We ran hybrid DFT (HSE06) on a neutral H vacancy (VH) (site 1 of 2) in Cs<sub>5</sub>H<sub>4</sub>Br [#12] (30-atom cell, from the pure elements) (remark: doubtful: it includes the strain energy of another functional's geometry) and found that its E<sub>form</sub> is 0.79 eV.
We ran DFT (PBEsol) on the (11-20) surface of InGeGaTe3 [P3m1] (6.3 Å film) and found that its surface energy is 0.39 J/m^2.
We ran DFT (r2SCAN) on an In-for-Se substitution (InSe) (site 2 of 2) in gallium monoselenide (GaSe) [#187] (1 in 16) (remark: doubtful: it includes the strain energy of another functional's geometry) and found that its substitutional energy is 3.38 eV.
We ran DFT (PBEsol) on a Si-for-Ga substitution (SiGa) (next to 3 As and 1 P) in Ga<sub>3</sub>Al<sub>3</sub>PAs<sub>5</sub> [#25] (1 in 6) (remark: doubtful) and found that its substitutional energy is 1.33 eV.
When an Ag-for-Nb substitution (AgNb) (site 3 of 3) in 4H-niobium(IV) selenide [#187] (1 in 12) is calculated with GFN1-xTB (tight binding), the mean density of states in a window of roughly ±0.4 eV centred on E<sub>F</sub> is 1.067 states/eV per atom.
We ran PBEsol+DMFT on a (10-10)-oriented D019 Fe<sub>3</sub>Ga surface (4.4 Å film) and found that its maximum long-time d-shell magnetic moment in the paramagnetic phase is 1.921 μB and its largest unscreened (instantaneous) d-shell local moment is 2.424 μB.
When a Na-for-In substitution (NaIn) in fluorite-type PtIn<sub>2</sub> (1 in 16) is calculated with DFT (r2SCAN), the mean density of states in a window of roughly ±0.4 eV centred on E<sub>F</sub> is 0.364 states/eV per atom.
We ran DFT (r2SCAN) on the (0001) surface of Fe3Ni [R-3m] (4.0 Å film) and found that its average nearest-neighbor distance ⟨d<sub>NN</sub>⟩ is 2.323 Å, its extent of the slab's atomic coordinates along the surface normal is 3.191 Å and its minimum distance between any two atoms is 2.282 Å.